Calculated properties

Within r2SCAN+rVV10, the (010) surface of V4Cr3 (Cm) (7.2 Å film) is found to have a mean density of states in a window of roughly ±0.2 eV centred on EF of 1.115 states/eV per atom.